Calculated properties

Calculations on an As-on-O substitution in HfZrO4 (HZO) in P-1 (at the 2i position of the ordered alloy, a site surrounded by 1 Hf, 2 Zr and 1 O atoms at 2.20 Å on average) with r2SCAN with HSE06 band edges (remark: an unsure finite-size correction; the host's gap may be too narrow; this method missed its lab check) yield a trap level E_t − E_v (7+/5+) of 0.95 eV and a trap depth E_c − E_t (7+/5+) of 4.43 eV.
With DD-r2SCAN, we obtain for Ga on Al's site next to interstitial O in alpha-Al2O3 in R-3c (in its lowest form at each charge) (remark: not checked against measurements) a trap level E_t − E_v (0/2−) of 5.28 eV, a pressure coefficient of the (0/-2) charge transition level with respect to the valence band edge of 10 meV/GPa and a pressure coefficient of the energy separation from the (0/-2) level up to the CBM of 40 meV/GPa.
With DD-r2SCAN, we obtain for a C-on-Si substitution neighboring a missing N atom in β-silicon nitride in P63/m (N site in a shell of 3 Si, mean radius 1.74 Å, charge states -1 and -2 with net moments of 0 μB and 1 μB respectively, the -1 state being metastable) a trap level E_t − E_v (−/2−) of 4.27 eV and a trap depth E_c − E_t (−/2−) of 2.68 eV.
Calculations on Ce on Zn's site in MgZnO2 in Pmc21 (an ordered alloy) with r2SCAN with HSE06 band edges (remark: less sure for a partly filled d or f shell; an unsure finite-size correction; the host's gap may be too narrow; not checked against measurements) yield a trap level E_t − E_v (2+/+) of 2.09 eV and a trap depth E_c − E_t (2+/+) of 1.78 eV.